DFT results

When neutral antisite Ag on the Bi sublattice in YAg₉Bi₂ in P1̄ (36-atom cell) is calculated with DFT (PBEsol), the DOS within ~0.4 eV of E_F is 0.421 states/eV per atom.

When Zr6CoSe2 in P31m is calculated with r2SCAN meta-GGA, the DOS within ~0.4 eV of E_F is 0.660 states/eV per atom.

We ran HSE12 on a neutral C monovacancy in Zr₂AuC in P2₁/m (32-atom cell) and found that its DOS within ~0.4 eV of E_F is 0.399 states/eV per atom.

When a Ga-for-Al substitution (9-fold site) in PdAl₃ in Pnma (1 in 24) is calculated with SOGGA11, the DOS within ~0.4 eV of E_F is 0.261 states/eV per atom.

We ran OFR2 on Au12Ag3Ga in P4/mmm and found that its DOS within ~0.4 eV of E_F is 0.318 states/eV per atom.

We ran r2SCAN meta-GGA on VCrPt₂ in P4/mmm (remark: doubtful) and found that its DOS within ~0.4 eV of E_F is 0.774 states/eV per atom, its degree of spin polarisation around E_F is -21.91 % and its maximum local spin moment is 2.978 μB.

We ran DFT-LDA on Bi6Te3S5 in Cm and found that its DOS within ~0.4 eV of E_F is 0.273 states/eV per atom.

When a neutral O monovacancy (site 2 of 4) in Sr₃NbTi₂O₉ in Cmmm (30-atom cell) is calculated with r2SCAN meta-GGA, the DOS within ~0.4 eV of E_F is 0.281 states/eV per atom.